Calculated properties

1. Mg15Sn in P-6m2: r2SCAN meta-GGA ρ_calc 2.22 g/cc, E_hull (compound itself excluded from the hull) 29 meV per atom, cohesive energy 1.83 eV per atom, electronic density of states at the Fermi level N(EF) 0.40 per eV per atom
2. CeFeCo in Imma: r2SCAN meta-GGA ρ_calc 8.85 g/cc, E_hull (compound itself excluded from the hull) 127 meV per atom, cohesive energy 4.48 eV per atom, electronic density of states at the Fermi level N(EF) 1.03 per eV per atom
3. MgZnS2 in I-42d: r2SCAN meta-GGA ρ_calc 3.03 g/cc, E_hull (compound itself excluded from the hull) 27 meV per atom, cohesive energy 3.58 eV per atom
4. LiMgPdSn in F-43m: r2SCAN meta-GGA ρ_calc 6.32 g/cc, E_hull (compound itself excluded from the hull) -35 meV per atom, cohesive energy 3.25 eV per atom, electronic density of states at the Fermi level N(EF) 0.26 per eV per atom
5. LiSc2Te3 in Immm: r2SCAN meta-GGA ρ_calc 5.19 g/cc, E_hull (compound itself excluded from the hull) 35 meV per atom, cohesive energy 4.09 eV per atom, electronic density of states at the Fermi level N(EF) 0.46 per eV per atom
6. KGe3As3 in Pbam: r2SCAN+rVV10 ρ_calc 4.33 g/cc, E_hull (compound itself excluded from the hull) -18 meV per atom, cohesive energy 3.45 eV per atom
7. delafossite copper gallium oxide: r2SCAN meta-GGA ρ_calc 6.27 g/cc, E_hull (compound itself excluded from the hull) -14 meV per atom, cohesive energy 4.58 eV per atom; vs measured: density = 6.034 g/cm³ (X-ray)
8. KZn2F6 in P-31m: r2SCAN meta-GGA ρ_calc 3.45 g/cc, E_hull (compound itself excluded from the hull) 42 meV per atom, cohesive energy 3.42 eV per atom, electronic density of states at the Fermi level N(EF) 0.45 per eV per atom
9. Pt7Sn8WS8 in P1: r2SCAN meta-GGA ρ_calc 9.67 g/cc, cohesive energy 4.60 eV per atom
10. CdGaON in Pca21: r2SCAN+rVV10 ρ_calc 6.60 g/cc, E_hull (compound itself excluded from the hull) 50 meV per atom, cohesive energy 3.95 eV per atom
11. HgBiSb in C2/m: r2SCAN+rVV10 ρ_calc 9.72 g/cc, E_hull (compound itself excluded from the hull) 61 meV per atom, cohesive energy 1.98 eV per atom, electronic density of states at the Fermi level N(EF) 0.22 per eV per atom
12. Ag16Cd8RhSi7O32 in P1: r2SCAN meta-GGA ρ_calc 6.64 g/cc, E_hull (compound itself excluded from the hull) 96 meV per atom, cohesive energy 4.21 eV per atom
13. lithium vanadyl silicate in P4/nmm: r2SCAN+U ρ_calc 3.21 g/cc, E_hull (compound itself excluded from the hull) -5 meV per atom
14. Ag7PbCr8Zr8S32 in Fmm2: r2SCAN meta-GGA ρ_calc 4.45 g/cc, E_hull (compound itself excluded from the hull) 33 meV per atom, cohesive energy 4.58 eV per atom, electronic density of states at the Fermi level N(EF) 0.20 per eV per atom
15. TaBe3 in R-3m: DFT-LDA ρ_calc 8.68 g/cc, E_hull (compound itself excluded from the hull) -41 meV per atom, electronic density of states at the Fermi level N(EF) 0.25 per eV per atom; vs measured: density = 8.345 g/cm³ (X-ray density)
16. double perovskite Sr2ZnMoO6 in I4/m: r2SCAN+rVV10 ρ_calc 5.84 g/cc, E_hull (compound itself excluded from the hull) -13 meV per atom, cohesive energy 5.50 eV per atom
17. TaMoN in P4/nmm: r2SCAN meta-GGA ρ_calc 13.06 g/cc, E_hull (compound itself excluded from the hull) 19 meV per atom, cohesive energy 7.01 eV per atom, electronic density of states at the Fermi level N(EF) 0.23 per eV per atom
18. Ag2HgSnTeSe3 in Cm: r2SCAN meta-GGA ρ_calc 6.33 g/cc, E_hull (compound itself excluded from the hull) 12 meV per atom, cohesive energy 2.67 eV per atom, electronic density of states at the Fermi level N(EF) 0.01 per eV per atom
19. AgZn2O(BO3) in P21/c: r2SCAN meta-GGA ρ_calc 5.17 g/cc, E_hull (compound itself excluded from the hull) 61 meV per atom, cohesive energy 4.54 eV per atom
20. Nd2MgZrO6 in P21/c: r2SCAN meta-GGA ρ_calc 6.44 g/cc, E_hull (compound itself excluded from the hull) 4 meV per atom
21. CuIn2Se3I in Cm: r2SCAN meta-GGA ρ_calc 5.37 g/cc, E_hull (compound itself excluded from the hull) 26 meV per atom, cohesive energy 3.09 eV per atom
22. PrPdZn in P-62m: r2SCAN meta-GGA ρ_calc 8.15 g/cc, E_hull (compound itself excluded from the hull) 14 meV per atom, electronic density of states at the Fermi level N(EF) 0.63 per eV per atom
23. Zn2TeS in I-42d: r2SCAN+rVV10 ρ_calc 5.16 g/cc, cohesive energy 2.95 eV per atom
24. MgTlAs in P4/nmm: optB86b-vdW ρ_calc 6.66 g/cc
25. Mn2Zn5Ga in Pbam: r2SCAN meta-GGA ρ_calc 7.51 g/cc, E_hull (compound itself excluded from the hull) -4 meV per atom, cohesive energy 2.20 eV per atom, electronic density of states at the Fermi level N(EF) 0.26 per eV per atom
26. Ba5OS4 in R-3m: r2SCAN meta-GGA ρ_calc 4.53 g/cc, E_hull (compound itself excluded from the hull) 57 meV per atom, cohesive energy 4.91 eV per atom
27. PrCuGe in P-6m2: r2SCAN meta-GGA ρ_calc 7.18 g/cc, E_hull (compound itself excluded from the hull) 29 meV per atom, electronic density of states at the Fermi level N(EF) 0.45 per eV per atom
28. Na4HgSe3 in Cc: r2SCAN+rVV10 ρ_calc 3.94 g/cc, E_hull (compound itself excluded from the hull) 52 meV per atom, cohesive energy 2.64 eV per atom
29. BiTeS in C2/m: r2SCAN+rVV10 ρ_calc 6.71 g/cc, E_hull (compound itself excluded from the hull) 53 meV per atom, cohesive energy 2.99 eV per atom
30. orthorhombic molybdenum nickel boride: r2SCAN meta-GGA ρ_calc 8.85 g/cc, E_hull (compound itself excluded from the hull) -24 meV per atom, cohesive energy 6.16 eV per atom, electronic density of states at the Fermi level N(EF) 0.35 per eV per atom; vs measured: density = 8.4 g/cm³
31. Hf5Ge3 in P63/mcm: r2SCAN meta-GGA ρ_calc 12.15 g/cc, cohesive energy 6.17 eV per atom, electronic density of states at the Fermi level N(EF) 0.37 per eV per atom
32. La3DyC8 in P4/mmm: r2SCAN meta-GGA ρ_calc 5.72 g/cc, E_hull (compound itself excluded from the hull) 44 meV per atom, electronic density of states at the Fermi level N(EF) 0.31 per eV per atom